{"compound": "a free-standing (001) film of 6 cation layers cut from α-PbO2-type (Pbcn) TiO2", "system": "indexed on a 4.5 × 5.5 × 4.9 Å cell, 2×1 cell, with 3 H2O taken up on each face per 50 Å² cell", "method": "PBEsol on r2SCAN+rVV10 geometries", "remark": "the same calculation in r2SCAN+rVV10 missed its lab check", "surface energy (mean of both faces, relative to the crystal and free H2O at 0 K) [J/m2]": -0.04, "energy change from the bare film (per H2O taken up, negative if favorable) [eV]": -1.286}
{"compound": "c-CeO2(100) (fluorite, Fm-3m, free-standing slab, 6 cation layers)", "system": "exchange of one O for 2 Cl on both faces, 1 per face per 29 Å² cell", "method": "PBEsol on r2SCAN+rVV10 geometries", "remark": "not checked against measurements", "surface energy (mean of both faces, relative to the crystal and free HCl and H2O at 0 K) [J/m2]": 0.55, "energy relative to the bulk cubic (fluorite, Fm-3m) phase and free HCl and H2O at 0 K [meV per cation]": 167.2, "energy change from the bare film (per O replaced by 2 Cl, taking up HCl and giving off H2O, negative if favorable) [eV]": -2.009, "magnitude of the difference between its faces' vacuum levels [eV]": 0.00}
{"compound": "free-standing SnO2(110) thin film (rutile, P42/mnm, 4 cation layers)", "system": "(2×1) cell, 2 NH3(ads)/43 Å² on each side", "method": "one-shot HSE06 on r2SCAN+rVV10 orbitals and geometries", "remark": "not checked against measurements", "surface energy (mean of both faces, relative to the crystal and free NH3 at 0 K) [J/m2]": 0.09, "energy relative to the bulk rutile (P42/mnm) phase and free NH3 at 0 K [meV per cation]": 28.7, "energy change from the bare film (per NH3 taken up, negative if favorable) [eV]": -1.515}
{"compound": "isolated slab with 8 metal-atom layers built from bulk ferroelectric Pca21 Hf0.5Zr0.5O2 in the (101) orientation", "system": "spontaneous polarization along c, Hf and Zr on alternating atomic planes, 1 × 2 lateral cell, positive face gains and negative face loses 1 O²⁻ per 74 Å²", "method": "PBEsol on r2SCAN+rVV10 geometries", "remark": "not checked against measurements", "surface energy (mean of both faces) [J/m2]": 1.70, "energy relative to the bulk monoclinic (P21/c) phase [meV per cation]": 543.1, "energy of the crystal that it was cut from relative to the bulk monoclinic (P21/c) phase [meV per cation]": 55.2, "vacuum level at the polarization's positive face minus that at its negative face [eV]": 0.62}
{"compound": "free-standing (11-20) La2O3 slab (hexagonal, P-3m1) comprising 12 cation layers", "system": "indexing cell: 3.9 × 3.9 × 6.1 Å, adsorbates: none", "method": "r2SCAN on r2SCAN+rVV10 geometries", "remark": "not checked against measurements", "surface energy (mean of both faces) [J/m2]": 1.12, "energy relative to the bulk hexagonal (P-3m1) phase [meV per cation]": 242.0, "magnitude of the difference between its faces' vacuum levels [eV]": 0.00}
{"compound": "free-standing (100) slab of antipolar orthorhombic (Pbca) ZrO2 with 6 cation layers", "system": "orientation referred to a 10.1 Å × 5.3 Å × 5.1 Å cell, in-plane strain εxx = εyy = -3%, uncovered faces", "method": "r2SCAN on r2SCAN+rVV10 geometries", "remark": "not checked against measurements; it may have no barrier to the lower form; only metastable", "surface energy (mean of both faces, relative to the equally strained crystal) [J/m2]": 1.87, "energy relative to the bulk monoclinic (P21/c) phase without strain [meV per cation]": 621.2, "magnitude of the difference between its faces' vacuum levels [eV]": 0.03}
{"compound": "a free-standing (001) film of 6 cation layers cut from tetragonal (P42/nmc) HfO2", "system": "indexed on a 3.6 × 3.6 × 5.2 Å cell, at -1.5% biaxial strain, bare", "method": "one-shot HSE06 on r2SCAN+rVV10 orbitals and geometries", "remark": "not checked against measurements; it may have no barrier to the lower form; only metastable", "surface energy (mean of both faces, relative to the equally strained crystal) [J/m2]": 1.30, "energy relative to the bulk monoclinic (P21/c) phase without strain [meV per cation]": 519.4}
{"compound": "freestanding (010)-oriented film of θ-phase Al2O3 (C2/m, 9 cation layers thick)", "system": "indexing cell: 11.8 × 2.9 × 5.6 Å, adsorbates: none", "method": "one-shot HSE06 on r2SCAN+rVV10 orbitals and geometries", "remark": "not checked against measurements", "surface energy (mean of both faces) [J/m2]": 1.72, "energy relative to the bulk α (corundum, R-3c) phase [meV per cation]": 427.9}
{"compound": "tungsten (901)", "space_group": "No. 229", "system": "non-reconstructed, misoriented from the (100) plane", "method": "RPBE on rescaled PBEsol geometries", "remark": "not checked against measurements", "surface energy [J/m2]": 3.78, "observed": "W (Im-3m): mean surface energy = 2.8 J/m² (solid-vapor surface)"}
{"compound": "iridium", "space_group": "No. 225", "system": "(7 5 -1) surface, non-reconstructed, misoriented from the (110) plane", "method": "r2SCAN+rVV10 on rescaled PBEsol geometries", "remark": "not checked against measurements", "surface energy [J/m2]": 3.58}
{"compound": "freestanding (0001)-oriented film of wurtzite AlN (P63mc, 2 cation layers thick)", "system": "2×2 in-plane supercell, A = 33 Å², 3 OH⁻ added to the positive termination and an equal number of H⁺ to the negative one", "method": "HSE06 on r2SCAN+rVV10 geometries", "remark": "not checked against measurements; it may have no barrier to the lower form; only metastable", "surface energy (mean of both faces, relative to the crystal and free H2O at 0 K) [J/m2]": 0.11, "energy relative to the bulk wurtzite (P63mc) phase and free H2O at 0 K [meV per cation]": 55.2}